Compound & Symmetry & Case & Method & Remark & Result \\
\hline
Pb3CdSn2S6 & P-1 & neutral Cd-on-Sn antisite, 36-atom cell & DFT-PBEsol & - & calculated widest gap near the Fermi level 0.341 eV; calculated gap between filled and empty levels 0.341 eV \\
VCr$_3$Al$_5$ & #44 & - & DFT (LDA) & - & spin polarisation near the Fermi level -4.49 %; largest spin moment on one atom 1.108 μB \\
TaIrAl$_2$ & #123 & Zn replacing Al (Zn$_{\mathrm{Al}}$), 1/16 substitution & r2SCAN-L & - & density of states within about 0.4 eV of the Fermi level 0.252 states/eV per atom \\
ZnSb$_2$ & #14 & - & hybrid DFT (HSE06) & - & calculated smallest direct gap 0.878 eV \\
Ti$_6$TaIn$_5$ & #65 & - & hybrid DFT (HSE06) & - & energy of formation -0.16 eV/atom \\
YFeCrSi$_2$ & #119 & (100)-oriented surface, 7.7 Å thick film & PET-OMat-S (machine-learned potential) & - & surface energy 1.93 J/m2 \\
Sc$_4$As$_3$Te & #194 & Bi replacing As (Bi$_{\mathrm{As}}$) (site 1 of 2), 16.7% Bi doping & optPBE-vdW & - & density of states within about 0.4 eV of the Fermi level 0.397 states/eV per atom \\
U3Si & I4/mcm & (101) surface, 4.8 Å film & hybrid DFT (HSE06) & - & density of states within about 0.2 eV of the Fermi level 1.093 states/eV per atom \\
Ni$_2$H & #164 & - & hybrid DFT (HSE06) & - & net moment 0.48 μB/atom \\
vanadium aluminum carbide MAX phase & #194 & Cu replacing Al (Cu$_{\mathrm{Al}}$), 25% Cu doping & WC & - & density of states within about 0.4 eV of the Fermi level 0.576 states/eV per atom \\
YIrSi3 & I4mm & - & DFT (r2SCAN) & - & volume 17.0 Å³/atom \\
CaYCu$_2$Ge$_2$ & #164 & neutral antisite Y on the Cu sublattice (Y$_{\mathrm{Cu}}$), pure-element reservoirs, 24-atom supercell & hybrid DFT (HSE06) & doubtful: it includes the strain energy of another functional's geometry & defect formation energy 0.85 eV \\